- HfSiO₄ (hafnium silicate) [#141], Si-Ti pair (Si_Hf–Ti_Hf), charge -1, spin 1/2, about Cs symmetry, nucleus: Si with 5 O at 1.69 to 1.94 Å and 1 Si at 2.55 Å, part of the defect, 3.31 Å from the atom with the most spin: DD-PBE0 on HSE06 geometries (remark: the isotropic part lacks core polarization) isotropic ²⁹Si hyperfine coupling a -3.74 MHz, axial ²⁹Si hyperfine coupling b (A∥ = a + 2b) -0.75 MHz
- 4H-silicon carbide [#186], Pt interstitial defect, 4H polytype, charge -1, spin 1/2, about C1 symmetry, nucleus: Si with 2 C at 1.81 to 1.85 Å, 1 Pt at 2.13 Å and 2 Si at 2.54 to 2.57 Å, with the most spin: HSE (remark: the isotropic part lacks core polarization) isotropic ²⁹Si hyperfine coupling a -333 MHz, axial ²⁹Si hyperfine coupling b (A∥ = a + 2b) -43.1 MHz
- Si (silicon), Zn-Li pair (Zn_Si–Liᵢ), charge 0, spin 1/2, about C1 symmetry, nucleus: Si with 4 Si at 2.36 to 2.37 Å, 3.82 Å from the atom with the most spin: r2SCAN on HSE06 geometries (remark: probably depends on the cell's size; the isotropic part lacks core polarization) isotropic ²⁹Si hyperfine coupling a -12.3 MHz, axial ²⁹Si hyperfine coupling b (A∥ = a + 2b) -4.24 MHz
- sinoite (disilicon dinitride oxide), substitutional Mn on the Si site, charge -1, spin 2, about C1 symmetry, nucleus: Si with 1 O at 1.64 Å and 3 N at 1.68 to 1.74 Å, 3.16 Å from the atom with the most spin: HSE (remark: the isotropic part lacks core polarization) isotropic ²⁹Si hyperfine coupling a -4.28 MHz, axial ²⁹Si hyperfine coupling b (A∥ = a + 2b) -0.59 MHz
- beta-silicon nitride, Ir interstitial defect, charge +2, spin 1/2, about Ci symmetry, nucleus: Si with 4 N at 1.71 to 1.78 Å, 2.8 Å from the atom with the most spin, mean of 2 alike: PBEsol on HSE06 geometries (remark: the isotropic part lacks core polarization) isotropic ²⁹Si hyperfine coupling a -0.37 MHz, axial ²⁹Si hyperfine coupling b (A∥ = a + 2b) -0.58 MHz
- zinc-blende SiGe, Ga-vacancy pair (Ga_Si–V_Si), an ordered alloy, charge 0, spin 1/2, about C1 symmetry, nucleus: Si with 4 Ge at 2.39 to 2.41 Å, 2.4 Å from the atom with the most spin: PBEsol on HSE06 geometries (remark: the isotropic part lacks core polarization) isotropic ²⁹Si hyperfine coupling a -8.56 MHz, axial ²⁹Si hyperfine coupling b (A∥ = a + 2b) -3.45 MHz
- α-quartz SiO2 [P3221], Al on Si's site next to interstitial Li, charge +1, spin 1/2, about C1 symmetry, nucleus: Si with 4 O at 1.60 to 1.64 Å, 3.85 Å from the atom with the most spin: PBEsol on HSE06 geometries (remark: HSE06, which gave the structure, may spread the hole too far; the isotropic part lacks core polarization) isotropic ²⁹Si hyperfine coupling a 5.59 MHz, axial ²⁹Si hyperfine coupling b (A∥ = a + 2b) -0.40 MHz